{"compound": "PdIn2", "space_group": "Fddd", "method": "PBEsol", "formation energy per atom [eV atom⁻¹]": -0.4}